First-principles data

Within r2SCAN, CrTh2N4 [I4/mmm] is found to have a formation energy per atom of -1.52 eV/atom. cubic calcium nitride was studied in r²SCANh, where its computed minimum vertical gap between the valence and conduction bands equals 2.14 eV, its ρ_calc equals 2.66 g/cc and its energy above the convex hull of competing phases equals -65 meV/atom. Experimentally, it has a band gap of 1.55 eV (α, anti-bixbyite) and a density of 2.63 g/cm³ (288 to 298 K). BeTl2GeSb4 [I-4] was studied in r2SCAN, where its cell volume per atom equals 30.8 Å³ per atom. CuNiRu2O6 [C2/m] was studied in r²SCAN+U, where its total magnetic moment per atom equals 0.30 μB per atom. Within r²SCAN+rVV10, AgTaSb2Te6 [P1] is found to have a total magnetic moment per atom of 0.00 μB per atom. Within r2SCAN, Ta6Mo12Ga5AlB24 [Pmm2] is found to have a formation energy per atom of -0.54 eV/atom. Within r2SCAN, NaPdZn [P4/nmm] is found to have a total magnetic moment per atom of 0.00 μB per atom. BaZnSnSe4 [I-4] was studied in r2SCAN, where its cell volume per atom equals 31.5 Å³ per atom. Within r2SCAN, In3Al2N5 [Cmc2_1] is found to have a total magnetic moment per atom of 0.00 μB per atom. Zr3O2 [R-3c] was studied in r2SCAN, where its formation energy per atom equals -2.29 eV/atom. ScNi2Pd4 [Pmma] was studied in r2SCAN, where its formation energy per atom equals -0.47 eV/atom. Within r2SCAN, rock-salt AgBr [Fm-3m] is found to have a total magnetic moment per atom of 0.00 μB per atom. Tl4SiO4 (thallium orthosilicate) [I4_1/a] was studied in HSE06, on r²SCAN's cells, where its dE_g/d(ln V) (HSE06) equals 6.25 eV and its pressure coefficient dE_g/dp of the HSE06 bandgap equals -619 meV per GPa. Within r²SCAN+U, MnPoO3 [Pnma] is found to have a ρ_calc of 7.93 g/cc and an energy above the convex hull of competing phases of 36 meV/atom. AuF [C2/m] was studied in r2SCAN, where its ρ_calc equals 10.04 g/cc and its crystal binding energy relative to isolated atoms equals 2.82 eV/atom. MgB2C6 [P21/c] was studied in r2SCAN, where its formation energy per atom equals -0.07 eV/atom. Within r2SCAN, AuAl [P2_13] is found to have a ρ_calc of 11.24 g/cc, an energy above the convex hull of competing phases of 98 meV/atom, a crystal binding energy relative to isolated atoms of 3.82 eV/atom and a N(EF) of 0.15 per eV per atom. In the lab, AuAl (distorted MnP (B31) type, P21/m) shows a density of 11 g/cm³ (X-ray density, Guinier X-ray diffraction). ScMoF6(100) surface [Fm-3m] was studied in r2SCAN, where its γ_surf equals 0.69 J/m^2. Within r²SCAN+rVV10, GeBPO5 [P2_12_12_1] (spin-unpolarized) is found to have a cell volume per atom of 13.6 Å³ per atom. BaBe2N2(103) surface [I4/mcm] was studied in r2SCAN, where its γ_surf equals 0.96 J/m^2. Within r2SCAN, RuSiO4 [I4_1md] is found to have a maximum altermagnetic splitting ΔE_max of 0.53 eV, a mean altermagnetic spin-splitting energy ⟨ΔE⟩ of 0.112 eV and an E(lowest non-altermagnetic order) − E(lowest altermagnetic order) of 28.1 meV per magnetic atom. MnScN2 [C2/m] was studied in r2SCAN, where its ρ_calc equals 5.03 g/cc, its energy above the convex hull of competing phases equals 47 meV/atom and its crystal binding energy relative to isolated atoms equals 5.55 eV/atom. BiTi2O6 [P-1] was studied in r²SCAN+rVV10, where its ρ_calc equals 6.34 g/cc, its energy above the convex hull of competing phases equals 33 meV/atom and its crystal binding energy relative to isolated atoms equals 5.90 eV/atom. Within HSE06 with spin-orbit coupling, MgAgGa3Sb4 [P-43m] is found to have an energy gap Eg from HSE06 with spin-orbit interaction of 0.00 eV and an E_inv (HSE06, negative for inverted bands) of -0.69 eV.